Q: What does optB88-vdW give for an Y-on-Sc substitution (site 1 of 3) in Sc5SiS5 in C2/m, monoclinic (1 out of 20) (remark: doubtful: it includes the strain energy of another functional's geometry)?
A: The substitution energy is -0.03 eV.

Q: What does GGA-PBEsol give for C substituting for Ge (site 1 of 11) in Ge11Si5 in P1 (1 in 44)?
A: The substitution energy is 1.94 eV.

Task: estimate the GGA-PBEsol result for an Ag-on-Al substitution (site 4 of 4) in Mo3Al8 in C2/m, monoclinic (1 out of 24).
Answer: substitution energy 1.86 eV

Q: What does HSE give for an Ag-on-Ni substitution in BaNi2Al9 in P6/mmm, hexagonal (1 out of 4)?
A: The substitution energy is 2.93 eV.

Task: estimate the r²SCAN+D3(BJ) result for a Bi-on-Se substitution (next to 3 Ta) in TaMoS3Se in P3m1, trigonal (1 out of 6).
Answer: substitution energy 2.00 eV

Q: What does GGA-PBEsol give for a Co-on-Y substitution in Ba2YMoO6 in Fm-3m, cubic (1 out of 4) (remark: doubtful: the cells may be in different spin or electronic states, so their differences needn't come from the stated change)?
A: The substitution energy is 5.92 eV.

Task: estimate the HSE result for a Ga-on-Zn substitution in wurtzstannite copper zinc silicon selenide (1 out of 4) (remark: doubtful: it includes the strain energy of another functional's geometry).
Answer: substitution energy 1.55 eV

Q: What does SevenNet-l3i5 (machine-learned potential) give for a W-on-vanadium substitution in Ti2VMoC4 in R3m, rhombohedral (1 out of 4)?
A: The substitution energy is 0.57 eV.